Q: What does DFT-r2SCAN give for the (110) surface of FeSb2 (space group Pnnm) (ending in Sb over Sb and 2 Fe)?
A: The outward displacement of the outermost Sb atoms relative to the slab centre is -0.34 Å.